Simulation summary

We ran DFT (r2SCAN) on ScSeS in P21 and found that its daylight transmittance of a 10 nm film is 65 %, its hyperbolic window width is 1.44 eV and its absorptive part ε_2 of the interband dielectric function averaged from 800 to 2500 nm is 0.10.
When Cu2ScO4 in I41/a is calculated with DFT (r2SCAN), the average electron effective mass is 1.90 m₀.
When ordered Sr0.625Ca0.375Te in R-3m is calculated with r²SCAN+rVV10, the E_form is -1.99 eV per atom.
When Sr3Te2S in P-3m1 is calculated with r²SCAN+rVV10, the bulk modulus B_0 is 41 GPa.
When Cs2GeCl5F in I4mm is calculated with r²SCAN+rVV10, the first-order pressure coefficient of the electronic gap is -132 meV/GPa, the computed volume deformation potential of the band gap a_V is 1.99 eV, the computed logarithmic volume derivative of the minimum direct bandgap is 1.99 eV and the bulk modulus of elasticity is 15.0 GPa.
We ran DFT (r2SCAN) on Ba3Y2O5F2 in I4/mmm and found that its bulk modulus of elasticity is 92.0 GPa.
We ran r²SCAN+rVV10 on ordered Ba0.5Sr0.5PtAs in P-3m1 and found that its ρλ product along the least favorable axis is 65.6 ×10⁻¹⁶ Ω m².
We ran DFT (r2SCAN) on Hg2VO3(PO4) in Cm and found that its volume is 13.9 Å³/atom.
We ran r²SCAN+rVV10 on BaAuSb in P63/mmc (remark: metallic, and in good metals electrons carry most of the heat) and found that its bulk/shear modulus ratio is 1.68, its v_l is 3.39 km s⁻¹, its transverse sound velocity is 1.96 km s⁻¹, its average elastic wave velocity v_m is 2.17 km s⁻¹, its Debye characteristic temperature is 207 K and its lower limit of lattice thermal conductivity is 0.41 W/(m·K).
We ran r²SCAN+U+rVV10 on Mo2OCl8 in C2/m and found that its zz component of the Mo electric-field-gradient tensor in its principal axis system is 11.9 ×10²¹ V/m², its quadrupole asymmetry parameter for molybdenum is 0.43, its modulus of the molybdenum nuclear quadrupole coupling e²Qq/h is 6.34 MHz, its highest zero-field quadrupole resonance frequency of the Mo nuclei is 1.84 MHz, its zz component of the O electric-field-gradient tensor in its principal axis system is 2.94 ×10²¹ V/m² and its quadrupole asymmetry parameter for oxygen is 0.09.
We ran DFT (r2SCAN) on Nd5Ru19P12 in P-62m and found that its volume is 15.2 Å³/atom.
When Rb3AgMg2Cl9 in P-3m1 is calculated with r²SCAN+rVV10, the computed VBM–CBM gap is 0.00 eV.
We ran DFT (r2SCAN) on Zr2Ni7 in C2/m and found that its avg. Bader vol. (Zr) is 12.9 Å³ and its avg. Bader vol. (Ni) is 12.6 Å³.
We ran DFT (r2SCAN) on Ba2MgZn4Si3 in P-4m2 and found that its L* is 77, its CIELAB a* is -1, its CIELAB b* is -1 and its C*_ab is 1.
When YRh4In3 in P4/mmm is calculated with DFT (r2SCAN), the imaginary dielectric function ε_2 (interband only) at 3 eV is 13 and the imaginary dielectric function ε_2 (interband only) at 5 eV is 8.0.
When KAlPo2 in I4/mcm is calculated with r²SCAN+rVV10, the modulus of the aluminum nuclear quadrupole coupling e²Qq/h is 1.07 MHz, the highest zero-field quadrupole resonance frequency of the Al nuclei is 0.321 MHz, the zz component of the Po electric-field-gradient tensor in its principal axis system is -63.8 ×10²¹ V/m² and the quadrupole asymmetry parameter for polonium is 0.44.